DFT results

formula  space group  functional  result
YPt7P2  I4/mmm, No. 139  r2SCAN  plasma energy ħω_p 4.20 eV; Fermi velocity vF (rms) 5.74 ×10⁵ m/s; ρλ 19.8 ×10⁻¹⁶ Ω m²; lowest plasma frequency ωp 4.16 eV; max. plasma freq. 4.28 eV; resistivity × MFP along the best axis 19.3 ×10⁻¹⁶ Ω m²
NiPdZn2  Fm-3m, No. 225  r2SCAN  plasma energy ħω_p 6.58 eV; Fermi velocity vF (rms) 6.35 ×10⁵ m/s; ρλ 8.06 ×10⁻¹⁶ Ω m²
Y2Rh3Ir2B4  Fmmm, No. 69  r2SCAN  plasma energy ħω_p 3.04 eV; Fermi velocity vF (rms) 3.67 ×10⁵ m/s; ρλ 21.3 ×10⁻¹⁶ Ω m²; lowest plasma frequency ωp 2.48 eV; max. plasma freq. 3.58 eV; resistivity × MFP along the best axis 16.3 ×10⁻¹⁶ Ω m²
Sr2NiIr3Ge4  P-4m2, No. 115  r2SCAN  plasma energy ħω_p 3.83 eV; Fermi velocity vF (rms) 4.42 ×10⁵ m/s; ρλ 16.0 ×10⁻¹⁶ Ω m²; lowest plasma frequency ωp 1.97 eV; max. plasma freq. 4.48 eV; resistivity × MFP along the best axis 11.8 ×10⁻¹⁶ Ω m²
LaNb2Ga4  I4/mmm, No. 139  r2SCAN  plasma energy ħω_p 3.12 eV; Fermi velocity vF (rms) 3.55 ×10⁵ m/s; ρλ 19.7 ×10⁻¹⁶ Ω m²; lowest plasma frequency ωp 2.67 eV; max. plasma freq. 3.85 eV; resistivity × MFP along the best axis 14.4 ×10⁻¹⁶ Ω m²
La9In2Ga  P4/mmm, No. 123  r2SCAN  plasma energy ħω_p 3.28 eV; Fermi velocity vF (rms) 3.20 ×10⁵ m/s; ρλ 16.4 ×10⁻¹⁶ Ω m²; lowest plasma frequency ωp 3.27 eV; max. plasma freq. 3.29 eV; resistivity × MFP along the best axis 16.0 ×10⁻¹⁶ Ω m²
HfTi2Mn9  C2/m, No. 12  r2SCAN  plasma energy ħω_p 1.22 eV; Fermi velocity vF (rms) 1.23 ×10⁵ m/s; ρλ 43.7 ×10⁻¹⁶ Ω m²; lowest plasma frequency ωp 1.00 eV; max. plasma freq. 1.41 eV; resistivity × MFP along the best axis 32.4 ×10⁻¹⁶ Ω m²
YCoRh2C  P4/mmm, No. 123  r2SCAN  plasma energy ħω_p 1.66 eV; Fermi velocity vF (rms) 2.08 ×10⁵ m/s; ρλ 41.2 ×10⁻¹⁶ Ω m²; lowest plasma frequency ωp 1.54 eV; max. plasma freq. 1.72 eV; resistivity × MFP along the best axis 39.0 ×10⁻¹⁶ Ω m²
V3GeN  Cmcm, No. 63  r2SCAN  plasma energy ħω_p 3.50 eV; Fermi velocity vF (rms) 2.67 ×10⁵ m/s; ρλ 12.1 ×10⁻¹⁶ Ω m²; lowest plasma frequency ωp 3.34 eV; max. plasma freq. 3.65 eV; resistivity × MFP along the best axis 11.2 ×10⁻¹⁶ Ω m²
La6CP2S3  C2/m, No. 12  r²SCAN+rVV10  plasma energy ħω_p 3.52 eV; Fermi velocity vF (rms) 6.30 ×10⁵ m/s; ρλ 25.9 ×10⁻¹⁶ Ω m²; lowest plasma frequency ωp 3.38 eV; max. plasma freq. 3.63 eV; resistivity × MFP along the best axis 23.6 ×10⁻¹⁶ Ω m²
TaMoC  P3m1  r2SCAN  plasma energy ħω_p 5.34 eV; Fermi velocity vF (rms) 6.46 ×10⁵ m/s; ρλ 11.6 ×10⁻¹⁶ Ω m²; lowest plasma frequency ωp 5.14 eV; max. plasma freq. 5.71 eV; resistivity × MFP along the best axis 10.7 ×10⁻¹⁶ Ω m²
Fe14ZnAl  P4/mmm, No. 123  r2SCAN  plasma energy ħω_p 5.16 eV; Fermi velocity vF (rms) 4.50 ×10⁵ m/s; ρλ 10.7 ×10⁻¹⁶ Ω m²; lowest plasma frequency ωp 5.07 eV; max. plasma freq. 5.33 eV; resistivity × MFP along the best axis 10.6 ×10⁻¹⁶ Ω m²
Ru2AlSn  P4/mmm, No. 123  r2SCAN  plasma energy ħω_p 5.96 eV; Fermi velocity vF (rms) 7.98 ×10⁵ m/s; ρλ 12.0 ×10⁻¹⁶ Ω m²; lowest plasma frequency ωp 5.69 eV; max. plasma freq. 6.09 eV; resistivity × MFP along the best axis 11.5 ×10⁻¹⁶ Ω m²
Y8GaGe3Te4  R-3m, No. 166  r²SCAN+rVV10  plasma energy ħω_p 1.89 eV; Fermi velocity vF (rms) 2.98 ×10⁵ m/s; ρλ 44.0 ×10⁻¹⁶ Ω m²; lowest plasma frequency ωp 1.46 eV; max. plasma freq. 2.08 eV; resistivity × MFP along the best axis 36.9 ×10⁻¹⁶ Ω m²
Cr2O3F  Imma, No. 74  r²SCAN+U  plasma energy ħω_p 1.67 eV; Fermi velocity vF (rms) 1.92 ×10⁵ m/s; ρλ 36.2 ×10⁻¹⁶ Ω m²; lowest plasma frequency ωp 1.42 eV; max. plasma freq. 1.86 eV; resistivity × MFP along the best axis 31.0 ×10⁻¹⁶ Ω m²
La3Zn3Sn2  Cmcm  r2SCAN  plasma energy ħω_p 1.91 eV; Fermi velocity vF (rms) 2.56 ×10⁵ m/s; ρλ 37.4 ×10⁻¹⁶ Ω m²; lowest plasma frequency ωp 1.45 eV; max. plasma freq. 2.42 eV; resistivity × MFP along the best axis 23.6 ×10⁻¹⁶ Ω m²
La2NiCuBi4  P-4m2, No. 115  r²SCAN+rVV10  plasma energy ħω_p 4.18 eV; Fermi velocity vF (rms) 6.07 ×10⁵ m/s; ρλ 19.7 ×10⁻¹⁶ Ω m²; lowest plasma frequency ωp 1.94 eV; max. plasma freq. 4.94 eV; resistivity × MFP along the best axis 14.8 ×10⁻¹⁶ Ω m²
Ca3Mg2Ag6  Im-3m  r2SCAN  plasma energy ħω_p 4.35 eV; Fermi velocity vF (rms) 6.03 ×10⁵ m/s; ρλ 16.9 ×10⁻¹⁶ Ω m²
Nb3Rh3Ir2  Pmmm  r2SCAN  plasma energy ħω_p 4.89 eV; Fermi velocity vF (rms) 4.22 ×10⁵ m/s; ρλ 10.3 ×10⁻¹⁶ Ω m²; lowest plasma frequency ωp 3.95 eV; max. plasma freq. 5.42 eV; resistivity × MFP along the best axis 8.21 ×10⁻¹⁶ Ω m²
Ca3Pd12Bi  P4/mmm  r2SCAN  plasma energy ħω_p 3.12 eV; Fermi velocity vF (rms) 3.20 ×10⁵ m/s; ρλ 19.9 ×10⁻¹⁶ Ω m²; lowest plasma frequency ωp 2.80 eV; max. plasma freq. 3.26 eV; resistivity × MFP along the best axis 18.9 ×10⁻¹⁶ Ω m²
LaScPd2Si2  P-3m1, No. 164  r2SCAN  plasma energy ħω_p 4.16 eV; Fermi velocity vF (rms) 5.93 ×10⁵ m/s; ρλ 17.5 ×10⁻¹⁶ Ω m²; lowest plasma frequency ωp 3.76 eV; max. plasma freq. 4.34 eV; resistivity × MFP along the best axis 16.9 ×10⁻¹⁶ Ω m²
La8Al2Si  C2/m, No. 12  r2SCAN  plasma energy ħω_p 2.18 eV; Fermi velocity vF (rms) 2.63 ×10⁵ m/s; ρλ 29.4 ×10⁻¹⁶ Ω m²; lowest plasma frequency ωp 1.77 eV; max. plasma freq. 2.67 eV; resistivity × MFP along the best axis 21.2 ×10⁻¹⁶ Ω m²
Mn2RhGe  F-43m  r2SCAN  plasma energy ħω_p 4.37 eV; Fermi velocity vF (rms) 5.01 ×10⁵ m/s; ρλ 13.1 ×10⁻¹⁶ Ω m²; current spin polarisation P -12 %
CaNi4In6  I-42m, No. 121  r2SCAN  plasma energy ħω_p 2.29 eV; Fermi velocity vF (rms) 2.78 ×10⁵ m/s; ρλ 27.4 ×10⁻¹⁶ Ω m²; lowest plasma frequency ωp 2.19 eV; max. plasma freq. 2.34 eV; resistivity × MFP along the best axis 26.7 ×10⁻¹⁶ Ω m²
Pd3AuGa4  R3, No. 146  r2SCAN  plasma energy ħω_p 4.92 eV; Fermi velocity vF (rms) 9.06 ×10⁵ m/s; ρλ 19.1 ×10⁻¹⁶ Ω m²; lowest plasma frequency ωp 4.82 eV; max. plasma freq. 4.98 eV; resistivity × MFP along the best axis 18.8 ×10⁻¹⁶ Ω m²
CrRu6Ga5  Immm, No. 71  r2SCAN  plasma energy ħω_p 4.33 eV; Fermi velocity vF (rms) 3.67 ×10⁵ m/s; ρλ 11.0 ×10⁻¹⁶ Ω m²; lowest plasma frequency ωp 3.69 eV; max. plasma freq. 4.80 eV; resistivity × MFP along the best axis 9.45 ×10⁻¹⁶ Ω m²
La2TiPd4Sb3  P-4m2, No. 115  r2SCAN  plasma energy ħω_p 2.23 eV; Fermi velocity vF (rms) 3.15 ×10⁵ m/s; ρλ 34.2 ×10⁻¹⁶ Ω m²; lowest plasma frequency ωp 1.16 eV; max. plasma freq. 2.61 eV; resistivity × MFP along the best axis 25.4 ×10⁻¹⁶ Ω m²
Ti4Ir2N  Fd-3m, No. 227  r2SCAN  plasma energy ħω_p 1.87 eV; Fermi velocity vF (rms) 1.39 ×10⁵ m/s; ρλ 23.8 ×10⁻¹⁶ Ω m²; current spin polarisation P -1 %
V7S8  C2, No. 5  r2SCAN  plasma energy ħω_p 0.66 eV; Fermi velocity vF (rms) 0.58 ×10⁵ m/s; ρλ 77.8 ×10⁻¹⁶ Ω m²; lowest plasma frequency ωp 0.51 eV; max. plasma freq. 0.72 eV; resistivity × MFP along the best axis 68.9 ×10⁻¹⁶ Ω m²
Cm4NiRh3  Pmm2  r2SCAN  plasma energy ħω_p 3.02 eV; Fermi velocity vF (rms) 4.14 ×10⁵ m/s; ρλ 24.0 ×10⁻¹⁶ Ω m²; lowest plasma frequency ωp 2.74 eV; max. plasma freq. 3.45 eV; resistivity × MFP along the best axis 19.2 ×10⁻¹⁶ Ω m²
MgNiZn11  C2/m, No. 12  r2SCAN  plasma energy ħω_p 5.91 eV; Fermi velocity vF (rms) 7.85 ×10⁵ m/s; ρλ 12.1 ×10⁻¹⁶ Ω m²; lowest plasma frequency ωp 5.45 eV; max. plasma freq. 6.13 eV; resistivity × MFP along the best axis 11.3 ×10⁻¹⁶ Ω m²
ScHf2Co4Si4  Immm  r2SCAN  plasma energy ħω_p 2.55 eV; Fermi velocity vF (rms) 2.77 ×10⁵ m/s; ρλ 22.9 ×10⁻¹⁶ Ω m²; lowest plasma frequency ωp 1.92 eV; max. plasma freq. 3.20 eV; resistivity × MFP along the best axis 16.0 ×10⁻¹⁶ Ω m²